* triclinic WO3 [P-1]: DFT-r2SCAN cohesive energy with spin-orbit coupling 6.33 eV/atom [experiment: cohesive energy 6.3084 eV per atom (triclinic, 0 K)]
* 1T-PtS₂: r2SCAN+rVV10 cohesive energy with spin-orbit coupling 4.34 eV/atom [experiment: cohesive energy 4.25 eV per atom (heats of formation)]